bare (110)-oriented molybdenum surface, surface Mo atom (bonded to 10 Mo, and to O of the adsorbate; 0.1 Å above the adsorbate-free surface's top heavy atom; one of 2 alike) beside intact adsorbed Cr(CO)6, areal coverage of 0.89 per square nanometer
functional: r2SCAN ΔSCF on r2SCAN+rVV10 geometries
remark: its lab check passed, but had no case like this
Mo 3d5/2 BE (vs. EF, one-point calibration to experiment): 227.85 eV
binding energy offset of the molybdenum 3d5/2 photoemission peak from the substrate's own peak: -0.04 eV
initial-state contribution to the Mo 3d5/2 core-level shift relative to the substrate peak: 0.09 eV
final-state (screening) contribution to the Mo 3d5/2 binding energy shift from the substrate line: -0.13 eV